When the reaction Br* + H* → HBr(g) (recombinative desorption) at facing atoms of two dimer rows (Ge-Br and Sn-H) on otherwise clean Ge(001)-2×1 (2.56 nm² cell) is calculated with transition-state theory on r2SCAN+rVV10 (remark: this method missed its lab check on barriers; the products lie above the transition state), the decadic logarithm of the kinetic constant for passing over the barrier, k in s⁻¹, at 300 °C is 4.4, the decadic logarithm of the kinetic constant for passing over the barrier, k in s⁻¹, at 400 °C is 5.7 and the decadic logarithm of the kinetic constant for passing over the barrier, k in s⁻¹, at 500 °C is 6.6.
When the aqueous cleavage of the Ge-O bond of GeCl(OH)2-OGeH3 (a cluster model of GeO2) by H3PO4 (3 further explicit waters, etchant at 1 mol/L, associative path) is calculated with LC-ωPBE-D3(BJ)/SMD//B3LYP-D4 (remark: this method missed its lab check; the change with temperature is unreliable), the common logarithm of the transition-state theory (TST) rate per bond per second in 1 molar etchant at 80 °C is 6.9 and the common logarithm of the transition-state theory (TST) rate per bond per second in 1 molar etchant at 160 °C is 6.0.
When interstitial H near the interface of SiO2 on Si0.5Ge0.5(001) strained to Si (1.1 Å into the amorphous SiO2 from interface 2, bonded to 1 O at charge +1, bonded to 1 Si at charge -1) is calculated with HSE (remark: one site in one model; its rebonding leaves an atom further out short of a bond; this method missed its lab check), the isotropic 73Ge hyperfine parameter at the most spin-polarized atom in charge state 0 is -97.4 MHz.
When a gain peak (mostly the bend of OH bonded to Si) in the infrared difference spectrum (after less before, reacting groups only, field normal to the surface, 20 cm-1 line width) of the step O-SiH3* + H2O → O-SiH2(OH)* + H2 (earlier: SiH3(NiPr2) binds at O-H and loses NiPr2 as HNiPr2) on a-InGaZnO4 terminated by OH at an areal density of 6.9 nm⁻² (slab model with a cell area of 1.2 nm²) is calculated with r2SCAN+rVV10 (remark: not checked against measurements; one small patch, and a learned potential made the glass; the product may have lower forms), the IR intensity gain per cell, expressed as a single line of equal peak height is 4.1 km/mol.
We ran a mean-field microkinetic model on optB88-vdW//rev-vdW-DF2 (worse than guessing on published processes) on Ni(CH2CHCH2)2 + O2 + CH3OH thermal ALD of Ni on an Ni(111) substrate, reactants dosed in the order listed (doses: 10 Pa for 2 s then 100 Pa for 10 s then 100 Pa for 10 s, with 5 s purges) (remark: this model missed its lab check; the model has no sink for the precursor's carbon, so any that stays limits growth; no sign that the precursor is stable; saturation is unsure, as dense layers rebuild the surface) and found that its upper bound of the ALD temperature window, 50–400 °C scan is 200 °C.
We ran HSE on oxygen-vacancy–nitrogen complex near the interface of an amorphous Al2O3 film on amorphous InGa3Zn2O8 (depth in a-InGa3Zn2O8 = 0.8 Å, relative to interface 2) (remark: one site in one model; a lower structure may be missing; the passivant doesn't stay bonded at the defect; includes a wider rearrangement of the stack; an unsure charge correction; not checked against measurements) and found that its N binding energy with E_F at the valence band edge of a-InGa3Zn2O8 (free-atom reference, positive = bound) is 7.71 eV and its E_bind of N (isolated-atom reference, positive = stable against loss of the atom), E_F at mid-gap of amorphous InGa3Zn2O8 is 3.42 eV.
When a regular Si–O bond near the nitrided SiO2/Si(001) interface (0.9 Å into the amorphous SiO2 from interface 1, total charge 0, reaction: among the atoms of Si-O + H2O, a step that breaks O-H and forms Si-O and O-H) is calculated with r2SCAN+rVV10 (remark: one path at one site in one model; a more direct path may be much lower; a higher saddle may be missing; not checked against measurements), the reverse barrier is 0.52 eV.
When a shorted capacitor of tetragonal (P4mm) PbZr0.5Ti0.5O3 (001) between TiC(001) electrodes (17 cation planes thick, ending in (Zr,Ti)O2, ordered alloy, rock-salt TiC strained to fit the film, abrupt single-domain model, planes counted from the interface that the polarization points away from) is calculated with r2SCAN+rVV10 (remark: not checked against measurements; the electrode is strained by up to 7.7%), the mean net Bader charge on the cations of cation layer 13 is 2.46 e, the mean net Bader charge on the cations of cation layer 14 is 1.40 e, the mean net Bader charge on the cations of cation layer 15 is 2.47 e, the mean net Bader charge on the cations of cation layer 16 is 1.38 e and the mean net Bader charge on the cations of cation layer 17 is 2.32 e.
When the ligand transfer F* + B(NMe2)3 → NMe2* + BF(NMe2)2, which hands NMe2 to a top Li atom (originally bonded to 5 F) on LiF (100) surface (in-plane supercell area: 1.18 nm2) is calculated with r2SCAN+rVV10 (remark: not checked against measurements), the adsorption energy before reaction (negative if bound) is -0.55 eV and the reaction energy ΔE = E(separated products) − E(separated reactants), lowest-energy surface structure found is 2.28 eV.
When a near-interface O vacancy with added SH, for a-SiO2 on a-InGaZnO4 (depth in a-InGaZnO4 = 0.8 Å, relative to interface 1) is calculated with TASK (remark: one site in one model; a metastable level in HSE06; the glass itself may hold the carrier; the passivant doesn't stay bonded at the defect; includes a wider rearrangement of the stack; an unsure charge correction; the same calculation in HSE06 missed its lab check), the thermodynamic charge-state transition energy (+5/+4) measured from the valence band top of amorphous InGaZnO4 is 1.96 eV and the thermodynamic charge-state transition energy (+4/+3) measured from the valence band top of amorphous InGaZnO4 is 0.43 eV.
When C2H5 on the (110) surface of molybdenum precovered with 2.7 CH2CHCH2 species per nm² (periodic surface cell of 1.12 square nanometres) is calculated with r2SCAN+rVV10//rev-vdW-DF2 (remark: the same calculation in rev-vdW-DF2 missed its lab check on clean surfaces), the formation energy referenced to gas-phase CH4 and H2 is 0.66 eV and the adsorption energy difference from the bare surface (positive if weaker) is 0.28 eV.
When interstitial H in a non-crystalline In-Ga-Zn mixed oxide (In:Ga:Zn = 2:1:2 by moles of metal) (average of 3 sites where the hydroxyl oxygen has 1 In and 2 Zn neighbors) is calculated with HSE (remark: a learned potential made the glass; not checked against measurements), the minimum single-hop proton migration barrier to another O, q = +1 is 0.89 eV.